With r2SCAN+rVV10 with HSE06 band edges, we obtain for PdHg (101) [P4/mmm] on a V₂O₅ (001) [P2₁/m] substrate (remark: this method failed a lab check: a barrier's change between two metals on one substrate) an electron injection barrier of 0.34 eV and a hole injection barrier of 2.49 eV.
Calculations on Cd (0001) on a B-terminated AlB₂ (0001) substrate with r2SCAN+rVV10 yield a work of separation of 1.16 J m-2, a work of adhesion (lesser of the work of separation and twice the metal surface energy) of 0.92 J m-2, a wetting angle of 0 deg and a vertical distance across the interface of 2.46 Å.
Calculations on TaNi₃ (010) [Pmmn] deposited on VTc (110) [Pm-3m] with r2SCAN+rVV10 yield a work of separation of 5.19 J m-2, a shortest distance across the interface of 2.33 Å and a work function difference (TaNi₃ minus VTc) of -0.10 eV.
Calculations on Cu (111) on a NiGe (111) substrate with r2SCAN+rVV10 yield a work of separation of 2.70 J m-2, a work of adhesion (lesser of the work of separation and twice the metal surface energy) of 2.70 J m-2, a wetting angle of 63 deg and a vertical distance across the interface of 1.95 Å.
Calculations on C₄₉-TiSi₂/Si (110), with segregated P with r2SCAN with HSE06 band edges (remark: this method failed its lab check) yield an electron injection barrier of 0.37 eV and a hole injection barrier of 0.75 eV.
Calculations on AgMg(110) on MgF2(101) (rutile structure) with r2SCAN+rVV10 yield a vertical distance across the interface of 2.07 Å.
With r2SCAN+rVV10, we obtain for Bi₄Si₃O₁₂ (110) [I-43d] deposited on BeSe (110) [F-43m] a work of separation of 0.78 J m-2, a shortest distance across the interface of 1.48 Å and an interface dipole potential step ΔV of -1.38 eV.
Calculations on AgCuS (010) [Cmcm] deposited on CuBS₂ (110) [I-42d] with r2SCAN+rVV10 yield a work of separation of 0.56 J m-2, a shortest distance across the interface of 1.92 Å and an interface dipole potential step ΔV of 0.60 eV.
With r2SCAN meta-GGA, we obtain for ZrAs/Si (111) an interfacial energy of 0.46 J m-2.
With r2SCAN with HSE06 band edges, we obtain for Ga/In₂AsP (001) (remark: this method failed a lab check: a barrier's change between two contacts on one III–V crystal; this method failed a lab check: a barrier's change between two nitrides or other such compounds on Si or Ge) an electron injection barrier of 0.08 eV and a hole injection barrier of 0.67 eV.
Calculations on Pm-3m YbHg(111) on Fm-3m Ca(111) with r2SCAN+rVV10 yield a work of separation of 1.50 J m-2, a shortest distance across the interface of 2.94 Å and a work function difference (YbHg minus Ca) of 0.44 eV.
Calculations on Ta₃S₂ (010) [Aem2] deposited on BN (110) [F-43m] with r2SCAN+rVV10 (remark: this method failed a lab check: work of separation) yield a work of separation of 0.29 J m-2.
Calculations on Ti₂Pd₃/4H-SiC (000-1) with r2SCAN meta-GGA yield an interfacial energy of 1.51 J m-2.
Calculations on FePt (101) [P4/mmm] deposited on Ir (111) [Fm-3m] with r2SCAN+rVV10 yield a work of separation of 4.95 J m-2, a shortest distance across the interface of 2.67 Å and a work function difference (FePt minus Ir) of -0.84 eV.
With r2SCAN meta-GGA, we obtain for HfMo₂/GaP (001) an interfacial energy of 0.21 J m-2.
With r2SCAN+rVV10, we obtain for AlN (10-10) [P6₃mc] deposited on NiSi (011) [Pnma] (remark: an idealized interface; this method failed its lab check) a relaxed-ion inverse interface capacitance of -0.6 m²/F and a relaxed-ion equivalent oxide thickness change ΔEOT of -0.2 Å.
Calculations on an Al₀.₉₃₇₅In₀.₀₆₂₅N/Ga₀.₅₆₂₅Al₀.₄₃₇₅N heterostructure, (0001) orientation, at the in-plane lattice constant of GaN with HSE06 + SOC (remark: this method failed a lab check: barrier for holes) yield a valence band offset of Al0.9375In0.0625N with respect to Ga0.5625Al0.4375N of -0.268 eV.
Calculations on the 1L-MoS₂/a-Zr₀.₈Mg₀.₂O₁.₈ interface with r2SCAN meta-GGA (remark: a learned potential made the glass; this method failed its lab check) yield a gate insulator density ρ_ins of 4.892 g cm⁻³ and a gate dielectric optical permittivity ε_opt of 4.173.
Calculations on crystalline Ag₃Os on a-ZrO₂, interfacial oxygen 2 nm⁻² with r2SCAN meta-GGA (remark: a learned potential made the glass; this method failed its lab check) yield a metal gate effective work function of 4.734 eV.
With HSE06 + SOC, we obtain for a Ga₀.₅₆₂₅In₀.₄₃₇₅As/Al₀.₃₇₅In₀.₆₂₅As heterostructure, (001) orientation, at the in-plane lattice constant of InP a conduction band offset of Al0.375In0.625As with respect to Ga0.5625In0.4375As of 0.341 eV, a valence band offset of Ga0.5625In0.4375As with respect to Al0.375In0.625As of 0.180 eV, a calculated bandgap of Ga0.5625In0.4375As of 0.627 eV and a calculated bandgap of Al0.375In0.625As of 1.149 eV.
Calculations on a Sn₀.₀₉₃₇₅Si₀.₉₀₆₂₅/Ge heterostructure, (110) orientation, at the in-plane lattice constant of Si₀.₂₅Ge₀.₇₅ with HSE06 + SOC yield a conduction band offset of Ge with respect to Sn0.09375Si0.90625 of 0.333 eV, a valence band offset of Sn0.09375Si0.90625 with respect to Ge of -0.541 eV, a calculated bandgap of Sn0.09375Si0.90625 of 0.854 eV and a calculated bandgap of Ge of 0.646 eV.
Calculations on the Td-WTe₂–1L-MoTe₂ interface with r2SCAN+rVV10 with HSE06 band edges (remark: this method failed a lab check: a barrier's change between two contacts, against spectra) yield an electron injection barrier of 1.009 eV and a hole injection barrier of 0.367 eV.
With r2SCAN+rVV10, we obtain for Fm-3m Ca(100) on P4/nmm LaCuOS(102) a shortest distance across the interface of 2.20 Å and an interface dipole potential step ΔV of 0.51 eV.
Calculations on CuInS₂ (110) [I-42d] on AlP (110) [F-43m] with HSE06 hybrid DFT (remark: this method missed its lab check) yield a conduction band offset of CuInS₂ with respect to AlP of -0.73 eV.
Calculations on crystalline NbAlN2 on amorphous Al2O3 with 7 O/nm² between them with r2SCAN with HSE06 band edges (remark: a learned potential made the glass; doubtful) yield a hole injection barrier of 3.353 eV.
With r2SCAN+rVV10, we obtain for P6/mmm YSi2(10-11) on 4H SiC(11-20) a shortest distance across the interface of 1.89 Å and an interface dipole potential step ΔV of -0.82 eV.
Calculations on TiAlN₂ (001) [P4/mmm] [rock salt (100)] deposited on Ni₃Sn₄ (001) [C2/m] with r2SCAN+rVV10 yield a work of separation of 2.37 J m-2, a shortest distance across the interface of 2.01 Å and a work function difference (TiAlN₂ minus Ni₃Sn₄) of -2.82 eV.
Calculations on PdPb₂/Si (110) with r2SCAN meta-GGA yield an interfacial energy of 0.56 J m-2.
Experimentally, the interface of Si with ZnS has a valence band offset of 0.7 eV (in size, (111) face). Calculations on ZnS (110) [F-43m] on Si (110) [Fd-3m] with r2SCAN+rVV10 with HSE06 band edges yield a valence band offset of ZnS with respect to Si of -1.61 eV.
Calculations on Rh (110) [Fm-3m] on an InGaN₂ (100) [Pmc2₁] [wurtzite (11-20)] substrate with r2SCAN+rVV10 with HSE06 band edges (remark: this method failed a lab check: a barrier's change between two metals on one substrate) yield an electron injection barrier of 0.07 eV and a hole injection barrier of 1.53 eV.
Calculations on CoSi₂/InAlAs₂ (001) with r2SCAN with HSE06 band edges (remark: this method failed a lab check: a barrier's change between two contacts on one III–V crystal; this method failed a lab check: a barrier's change between two nitrides or other such compounds on Si or Ge) yield an electron injection barrier of 0.56 eV and a hole injection barrier of 0.80 eV.
Calculations on ZrSe₃ (001) [P2₁/m] deposited on SrSe (100) [Fm-3m] with r2SCAN+rVV10 yield a work of separation of 0.34 J m-2, a shortest distance across the interface of 3.38 Å and an interface dipole potential step ΔV of 0.29 eV.